First-principles data

monoclinic HfO2, Y–N defect pair (Y_Hf–N_O); r2SCAN; minimum energy found with respect to the nearest pair for charge -2 and defect–defect distance 3.84 Å -0.22 eV; minimum energy found with respect to the nearest pair for charge -2 and defect–defect distance 4.02 Å -0.21 eV; minimum energy found with respect to the nearest pair for charge -2 and defect–defect distance 4.24 Å -0.21 eV; minimum energy found with respect to the nearest pair for charge -2 and defect–defect distance 4.36 Å -0.23 eV; minimum energy found with respect to the nearest pair for charge -2 and defect–defect distance 4.45 Å -0.20 eV; minimum energy found with respect to the nearest pair for charge -2 and defect–defect distance 4.49 Å -0.11 eV
wurtzite ZnO, Ga–Ga defect pair (Ga_Zn–Ga_Zn); r2SCAN; minimum energy found with respect to the nearest pair for charge +2 and defect–defect distance 4.56 Å -0.22 eV
wurtzite GaN, Li–Al defect pair (Li_Ga–Al_Ga); r2SCAN; minimum energy found with respect to the nearest pair for charge -2 and defect–defect distance 4.5 Å 0.01 eV
4H-SiC, P–Al defect pair (P_C–Al_Si); r2SCAN; minimum energy found with respect to the nearest pair for charge 0 and defect–defect distance 3.15 Å -0.11 eV; minimum energy found with respect to the nearest pair for charge 0 and defect–defect distance 3.61 Å 0.05 eV; minimum energy found with respect to the nearest pair for charge 0 and defect–defect distance 4.4 Å 0.14 eV
wurtzite AlN, Li–Li defect pair (Li_Al–Li_Al); r2SCAN (remark: Li_Al–Li_Al(-4) may not be converged; Li_Al–Li_Al can rearrange into a lower defect); minimum energy found with respect to the nearest pair for charge -4 and defect–defect distance 4.37 Å -0.89 eV
zinc-blende InP (space group F-43m), N–N defect pair (N_P–N_P); r2SCAN; minimum energy found with respect to the nearest pair for charge 0 and defect–defect distance 5.91 Å -0.11 eV